Calculated properties

[r2SCAN+rVV10] ferroelectric orthorhombic HfO₂ (space group Pca21) with 1.56% of the anion sites occupied by Se, variable-cell relaxation to zero stress, Hf₃₂O₆₃Se supercell: average Born effective charge of Hf = 5.21 e, average Born effective charge of O = -2.62 e, average Born effective charge of Se = -1.60 e